DFT results

LDA run on Hg2Zn2SSeTe2 in Fmm2 finished: heat of formation = -0.36 eV per atom
PET-OMat-S (machine-learned potential) run on Au2RbCs3HCl in Pm finished: heat of formation = -0.71 eV per atom
BLYP run on Ag7P in Fm-3m finished: heat of formation = 0.14 eV per atom
LDA run on Ca2KRbAs2 in P4mm (remark: doubtful: it includes the strain energy of another functional's geometry) finished: heat of formation = -0.88 eV per atom
PET-OMat-S (machine-learned potential) run on BeCdSi2Bi4 in I-4 finished: heat of formation = 0.32 eV per atom
HSE06 run on ZnNiRhLa in R3m finished: heat of formation = -0.54 eV per atom
PET-OMat-S (machine-learned potential) run on TiNbTa2N4 in Pmm2 finished: heat of formation = -1.30 eV per atom
LDA run on Al2GaN3 in C222 finished: heat of formation = -1.35 eV per atom
r2SCAN+rVV10 run on Al3AuPd2 in P4/mmm finished: heat of formation = -0.70 eV per atom
SevenNet-0+D3(BJ) (machine-learned potential) run on InAl3Sc4O12 in P-1 finished: heat of formation = -3.16 eV per atom
LDA run on Sn4SrSe2S3 in Immm (remark: doubtful: it includes the strain energy of another functional's geometry) finished: heat of formation = -0.78 eV per atom
r2SCAN+SOC run on CsRbLiAlH6 in P3m1 finished: heat of formation = -0.37 eV per atom